Compound  Space group  Method  Calculated band-gap energy [eV]
NbInBa2O6  P4/mmm, tetragonal  HSE06@PBE  2.0
Bi3Ga4P  P-43m, cubic  RPBE  0.0